DFT results

crystal; case; method; remark; vertical trap level above EV of InAs, charge state 0 → -1 [eV]; reorganization energy in the final charge state, q = 0 → -1 [eV]; vertical trap level above EV of InAs, charge state -1 → 0 [eV]; reorganization energy in the final charge state, q = -1 → 0 [eV]; offset ΔQ of the potential energy minima in the configuration coordinate diagram, 0/-1 [amu^½ Å]
an As vacancy near the interface of HfO2 on In-terminated InAs(001); 1.9 Å into the InAs from interface 1, the upper cation-terminated (001) face of InAs against HfO2, at a site bonded to 4 In; HSE06; "one site in one model; one charge is only metastable; includes a wider rearrangement of the stack; not converged with the cell's size; this method missed its lab check; includes rebonding"; 0.94; 0.40; 0.21; 0.32; 6.8